Simulation summary

Compound & Space group & Method & Remark & Shortest bromine-hafnium distance [Å] \\
\hline
HfBr$_4$ & C2/c & rev-vdW-DF2 & has imaginary modes & 2.472 \\